Computed values

triclinic SiP₂O₇ (#2) was studied in r²SCAN, where its enthalpy of formation equals -2.5 eV atom⁻¹.

Within r²SCAN+U, monoclinic Pu(TeO₃)₂ (#14) is found to have an enthalpy of formation of -2.0 eV atom⁻¹.

C12H16O2 (P21/c) was studied in r²SCAN+rVV10, where its enthalpy of formation equals -0.2 eV atom⁻¹.

monoclinic Li₄NiRhO₆ (#5) was studied in r²SCAN+U, where its enthalpy of formation equals -1.6 eV atom⁻¹.

orthorhombic Zr₂Ni₂Si₃ (#63) was studied in r²SCAN, where its enthalpy of formation equals -0.8 eV atom⁻¹.

BaPd2SnS4 (C2) was studied in r²SCAN, where its enthalpy of formation equals -0.9 eV atom⁻¹.

Within r²SCAN, tetragonal NiIr₄In₅ (#123) is found to have an enthalpy of formation of -0.1 eV atom⁻¹.

orthorhombic Sr₂MgIr₂ (#71) was studied in r²SCAN, where its enthalpy of formation equals -0.3 eV atom⁻¹.

Within r²SCAN, tetragonal TbCo₉Si₄ (#140) is found to have an enthalpy of formation of -0.4 eV atom⁻¹.

tetragonal SrLa₂In₉ (#123) was studied in r²SCAN, where its enthalpy of formation equals -0.5 eV atom⁻¹.

BaSnOS (Pbcm) was studied in r²SCAN+rVV10, where its enthalpy of formation equals -1.9 eV atom⁻¹.

rhombohedral CsICl₂ (#166) was studied in r²SCAN+rVV10, where its enthalpy of formation equals -1.3 eV atom⁻¹.

Within r²SCAN, monoclinic Ra₂SrNpO₆ (#14) is found to have an enthalpy of formation of -3.2 eV atom⁻¹.

Within r²SCAN+rVV10, monoclinic C₅H₆N₂OS (#14) is found to have an enthalpy of formation of -0.2 eV atom⁻¹.

cubic Ca₁₂Ag₆In (#204) was studied in r²SCAN, where its enthalpy of formation equals -0.2 eV atom⁻¹.

rhombohedral Sc₂Ni₃Si (#166) was studied in r²SCAN, where its enthalpy of formation equals -0.7 eV atom⁻¹.

Within r²SCAN+rVV10, Fr2InGaCl6 (Fm-3m) is found to have an enthalpy of formation of -1.7 eV atom⁻¹.

monoclinic Ag₃MnCl₂F₆ (#12) was studied in r²SCAN+U, where its enthalpy of formation equals -1.6 eV atom⁻¹.

tetragonal Sc₃AuIn₂ (#123) was studied in r²SCAN, where its enthalpy of formation equals -0.6 eV atom⁻¹.

Within r²SCAN, cubic CaLaAgGe (#216) is found to have an enthalpy of formation of -0.6 eV atom⁻¹.

Within r²SCAN, triclinic Eu₃B₈O₁₆ (#2) is found to have an enthalpy of formation of -2.9 eV atom⁻¹.

tetragonal TmFe₄Al₈ (#139) was studied in r²SCAN, where its enthalpy of formation equals -0.4 eV atom⁻¹.

Within r²SCAN, SrHg2 (P6/mmm) is found to have an enthalpy of formation of -0.6 eV atom⁻¹.

orthorhombic V₂PdPt₃ (#65) was studied in r²SCAN, where its enthalpy of formation equals -0.5 eV atom⁻¹.

Within r²SCAN, tetragonal SrRh₂Sn₂ (#139) is found to have an enthalpy of formation of -0.7 eV atom⁻¹.

C18H24N2O4Pd (P-1) was studied in r²SCAN+rVV10, where its enthalpy of formation equals -0.3 eV atom⁻¹.

monoclinic C₈H₁₈Cl₂Cu₂S₂ (#14) was studied in r²SCAN+rVV10, where its enthalpy of formation equals -0.2 eV atom⁻¹.

Within r²SCAN, Y3Pt4Ge6 (P21/m) is found to have an enthalpy of formation of -0.9 eV atom⁻¹.

Within r²SCAN, monoclinic Mg₈NiGa₂ (#12) is found to have an enthalpy of formation of -0.1 eV atom⁻¹.

tetragonal KAcSnBr₆ (#102) was studied in r²SCAN+rVV10, where its enthalpy of formation equals -1.7 eV atom⁻¹.

rhombohedral K₂GaNpCl₆ (#146) was studied in r²SCAN+rVV10, where its enthalpy of formation equals -2.0 eV atom⁻¹.

Within r²SCAN, orthorhombic ErPd₂Si (#62) is found to have an enthalpy of formation of -1.0 eV atom⁻¹.